First-principles data

Within HSE06@PBE, SnSi3C4 in P3m1 is found to have a calculated widest gap near the Fermi level of 1.953 eV and a calculated gap between filled and empty levels of 1.953 eV.
Sc incorporated on the Hf sublattice (site 1 of 2) in HfSiC2 in Cm, monoclinic (at a (11-20) biaxial strain of -1.5% (ordered structure's axes), site fraction 1/8) was studied in DFT-r2SCAN, where its substitution energy equals 1.15 eV.
Within HSEsol, a sheet of WSSe in P-3m1 (2 layers) is found to have an electron affinity of 4.21 eV.
L12 Ni3Pt in Pm-3m was studied in revPBE, where its calculated band gap equals 0.00 eV.